Compound  Space group  Functional  Remark  Lowest optical phonon at the zone centre (negative if imaginary) [cm⁻¹]
BaPtBi3  Pmn2_1, no. 31  DFT-PBEsol  -  25.20
AuAgSn2  P21/m  DFT-PBEsol  -  33.32
MgHgTe2  P3m1, no. 156  PET-MAD-S 1.6 (machine-learned potential)  -  32.81
IrCu  P4/nmm, no. 129  PET-OMat-S (machine-learned potential)  -  111.8
Ba2SrIn2As4  C2/m, no. 12  DFT-r2SCAN  -  51.78
VPd3Cu2  P4/mmm, no. 123  DFT-PBEsol  -  88.17
Nb4B2SnGe  P-6m2, no. 187  DFT-PBEsol  -  90.15
Cs2PbCl2Br2  I4/mmm  PET-OMat-S (machine-learned potential)  -  23.65
Pd3AgCu2  P-3m1, no. 164  PET-OMAD-S (machine-learned potential)  -  49.82
Nb8Rh  I4/mmm, no. 139  PET-MAD-S 1.6 (machine-learned potential)  -  108.0
Sc3NiZn2  Cmmm, no. 65  DFT-PBEsol  -  25.65
At2Br  C2, no. 5  rVV10  -  16.66
KAgF6  R-3m, no. 166  SevenNet-l3i5+D3(BJ) (machine-learned potential)  -  -46.48
Mn2CoZn  F-43m  DFT-PBEsol  doubtful  202.1
CoPt2Cu2  R3m, no. 160  MACE-MPA-0 (machine-learned potential)  -  43.81
Sr2Pd2Ag  P4/mbm, no. 127  DFT-PBEsol  -  44.96
WPd3  Pmmn, no. 59  DFT-PBEsol  -  106.7
ScIrSn  P-62m, no. 189  PET-MAD-S 1.6 (machine-learned potential)  -  91.88
TiMnSb  P4/nmm  WC  -  101.6
Ba3In2Ge2  Immm, no. 71  DFT-PBEsol  -  41.60
Y2PtAg  P4/mmm, no. 123  DFT-PBEsol  -  72.65
BaPdO3  C2/m  DFT-PBEsol  -  54.48
Zr6C5O  C2/m  MACE-MPA-0 (machine-learned potential)  -  158.8
CrZrTaC3  Imm2  DFT-PBEsol  -  135.9